{"formula": "MgHgTe2", "sg": "R3m", "xc": "DFT-HSE06", "computed smallest valence-to-conduction band separation at the same k-point [eV]": 1.03, "computed SOC-corrected band gap [eV]": 0.73}
{"formula": "ScAl3N4", "sg": "Cm", "xc": "DFT-r2SCAN", "κ_lat along the a axis at 300 K from the phonon Boltzmann equation in r2SCAN [W m-1 K-1]": 75.87, "κL along b at 300 K (r2SCAN, phonon BTE) [W m-1 K-1]": 107.60, "phonon thermal conductivity along the c axis at 300 K from r2SCAN Boltzmann transport calculations [W m-1 K-1]": 73.01, "Λ50 at 300 K (phonon BTE, r2SCAN) [nm]": 127.9, "isotope-pure κph at T = 300 K, averaged over directions (BTE, r2SCAN) [W m-1 K-1]": 84.69, "four-phonon contribution to the total scattering rate of heat-carrying phonons at 300 K (BTE, r2SCAN) [%]": 2.0}
{"formula": "Ho2Ir2Zn", "sg": "Immm", "xc": "DFT-r2SCAN", "remark": "4f levels left out", "computed E_gap [eV]": 0.00}
{"formula": "AgMgInTe3", "sg": "Cm", "xc": "r²SCAN+rVV10", "largest principal value of the r2SCAN BTE lattice thermal conductivity tensor at 300 K [W m-1 K-1]": 2.05}
{"formula": "La5AsTe4", "sg": "I4/mmm", "xc": "DFT-r2SCAN", "E_form [eV per atom]": -1.84}
{"formula": "Sm3Cu4Ge4", "sg": "Immm", "xc": "DFT-r2SCAN", "volume [Å³ per atom]": 18.2}
{"formula": "hexagonal antiperovskite Ba3BiN", "xc": "DFT-r2SCAN", "shear modulus [GPa]": 14, "Young's modulus E [GPa]": 36}
{"formula": "Ac4GeSe3", "sg": "I4/mmm", "xc": "DFT-r2SCAN", "shear modulus [GPa]": 35, "Young's modulus E [GPa]": 88}
{"formula": "Sr2MgGe2O7", "sg": "P-421m", "xc": "DFT-r2SCAN", "compression modulus [GPa]": 84}
{"formula": "Ag2SnSeS2", "sg": "Cmc21", "xc": "HSE06+D3", "computed smallest valence-to-conduction band separation at the same k-point [eV]": 1.15, "computed SOC-corrected band gap [eV]": 1.14, "ρ [g cm⁻³]": 5.38, "formation energy with respect to competing phases [meV per atom]": 53}
{"formula": "Ba2GeTe4", "sg": "Ama2", "case": "(110) surface", "xc": "DFT-r2SCAN", "valence band maximum below the vacuum level [eV]": 5.44}
{"formula": "BaSc2F8", "sg": "C2/m", "xc": "DFT-r2SCAN", "E_form [eV per atom]": -4.26}